Calculated properties

Calculations on Hf2TiSnO8 (P2) with DFT-PBEsol yield a mean bond length between the Sn site and its 7 nearest neighbours of 2.245 angstrom.